* K2HfTeO6 (Fm-3m): r2SCAN+SOC r²SCAN bandgap including SOC 3.23 eV
* cubic Co4Cu3TlO12 (Im-3, cubic): r2SCAN+SOC r²SCAN bandgap including SOC 0.34 eV